DFT results

| Crystal | Symmetry | Case | Theory | Surface energy [J/m²] |
|---|---|---|---|---|
| Hf5CN4 | C2/m | (110)-oriented surface, thickness t = 9.1 Å | SevenNet-l3i5 (machine-learned potential) | 2.3 |